InP [F-43m], Fe on In's site at the In core of the 90° Shockley partial, Burgers vector 1/6⟨112⟩, line along ⟨110⟩, glide plane (111), core structure: glide set, with the double-period reconstruction, one defect per 16.7 Å of line
functional: r2SCAN meta-GGA
nearest-neighbor distance of Fe at the dislocation core, charge state +1: 2.30 angstrom
Löwdin atomic charge of Fe at the dislocation core (defect charge state +1): 0.94 e
Hirshfeld μ(Fe), core site, charge state +1: 3.34 μ_B
core-centre distance of the minimum-energy site, charge +1: 3.7 angstrom
excess Voronoi volume of its most stable site in the clean dislocation core, for charge state +1: 8.8 %